r²SCAN+rVV10 predicts that Be2Ge2As3P [C2] has a calculated energy gap of 0.89 eV.
HSE gives olivine-type GeNaO₄Sm (remark: 4f levels left out) a calculated energy gap of 5.35 eV.